Computed values

r²SCAN gives an O atom (neighbours Zn at 1.95 Å (which has 6 O), Ga at 1.95 Å (6 O), Zn at 2.00 Å (5 O), In at 2.17 Å (7 O)) in InGaZnO4 with an amorphous structure (melt-quench model no. 7, without defects) (remark: not checked against measurements; a learned potential made the glass) an O 1s binding energy shift in the initial-state approximation, relative to the O mean in the pristine film of -0.78 eV.